Calculated properties

Task: estimate the r2SCAN meta-GGA result for a neutral Te vacancy (V_Te) (next to 1 Ag and 3 Ni) in Ni5AgTe8 [I-4m2, tetragonal] (28-atom simulation cell).
Answer: average displacement of first-nearest-neighbor atoms away from the defect site -0.589 Å and maximum host-atom displacement Δr_max 2.452 Å